{"compound": "α-quartz SiO2(10-10) with 7.6 vicinal silanols per nm²", "system": "etch step (*O)3SiF + HF(g) → (*O)2SiF2 + *OH (HF breaking the Si-O back bond, with a neighbouring group of the surface as the proton's relay), 1.31 nm² cell", "method": "RPBE//r2SCAN+rVV10", "remark": "not checked against measurements", "binding energy of the reactant to the surface (negative if bound) [eV]": -0.29, "product energy relative to the separated reactants [eV]": -0.10}